First-principles data

At the r2SCAN with half a core hole level, an O atom (neighbours Ga at 1.84 Å (which has 4 O), Zn at 1.89 Å (4 O), Zn at 1.96 Å (4 O)) in low-density a-InGaZnO₄ model with ρ = 5.53 g·cm⁻³ (defect-free, quenched sample 1, 1 eV broadening, energy scale calibrated to ZnO's measured peak) (remark: not checked against measurements; a learned potential made the glass) shows a maximum cross-section σ_max of the 1st of 2 O K-edge absorption peaks of 1.16 Mb and an O K-edge absorption cross section at the 2nd of 2 peaks of 0.90 Mb.